First-principles data

We ran rev-vdW-DF2 on the band of the wag of CH2 bonded to two C (mixed with the C-C stretch of CH bonded to two C and Ru; bend of CH bonded to two C and Ru; one mode per cell) at the reacting site before the step O-Ru(EtCp)* + N2H4 → O-Ru(NHNH2)* + EtCpH (earlier: Ru(EtCp)(dmpd) binds at O-H and loses dmpd as Hdmpd; dmpd = 2,4-dimethylpentadienyl) on α-cristobalite SiO2(101) with 4.9 single silanols per nm² (1.6 nm² cell) (remark: not checked against measurements) and found that its infrared intensity I⊥ (per cell, field perpendicular to the surface plane) is 0.2 km/mol.